DFT results

r2SCAN+rVV10 gives C<sub>5</sub>N<sub>4</sub> (R3c) an E<sub>form</sub> of 0.74 eV atom⁻¹.
r²SCAN gives Cu<sub>2</sub>Ti<sub>2</sub>O<sub>5</sub> (C2/m) an E<sub>form</sub> of -2.31 eV atom⁻¹.
r²SCAN gives the Rb<sub>3</sub>K(BF<sub>4</sub>)<sub>4</sub>(001) surface (P2<sub>1</sub>/m) a specific surface energy of 0.15 J/m².
r²SCAN predicts that PtAu2MoO6 (Pbcm) has a volume per atom of 14.8 A^3/atom.
r2SCAN+U predicts that BiCuMnGeO<sub>6</sub> (Pnma) has an E<sub>form</sub> of -1.56 eV atom⁻¹.
r2SCAN+rVV10 predicts that LaSbTe<sub>3</sub> (Cmcm) has a volume per atom of 33.3 A^3/atom.
r²SCAN predicts that SrRhAl (P-62m) has a ρ<sub>calc</sub> of 5.76 g/cm^3, a decomposition energy ΔE<sub>d</sub> (compound minus competing phases) of 299 meV atom⁻¹, an atomization energy per atom of 4.09 eV atom⁻¹ and a density of states at the Fermi energy of 0.37 per eV per atom.
PBEsol+DMFT at 600 K with a fixed double counting, paramagnetic gives Ti<sub>2</sub>Mn<sub>3</sub>Al (P6<sub>3</sub>/mmc) (double counting: fixed, bands: pbesol, kelvin: 600) an energy gap from paramagnetic DMFT of 0.0 eV, a DMFT mass enhancement of 1.90, a linear specific-heat coefficient γ (DMFT, per f.u.) of 25.2 mJ/(mol K²), a largest dynamically screened local magnetic moment along a single axis in the paramagnetic phase (DMFT) of 0.90 Bohr magnetons and a largest unscreened (instantaneous) local moment along one axis within DMFT of 2.31 Bohr magnetons.
r²SCAN predicts that CoNiPd<sub>2</sub> (Fm-3m) has a modulus of elasticity in shear of 39 GPa and a Young's modulus (Y) of 109 GPa.
r2SCAN+U predicts that CoAsO<sub>4</sub> (I4<sub>1</sub>md) has a volume per atom of 8.9 A^3/atom.
r2SCAN+rVV10 predicts that Cu<sub>3</sub>CdSbS<sub>5</sub> (Pnma) has a magnetic moment per atom of 0.00 μ_B/atom.
r²SCAN predicts that Cu<sub>3</sub>VO<sub>6</sub> (P-1) has an E<sub>form</sub> of -1.29 eV atom⁻¹.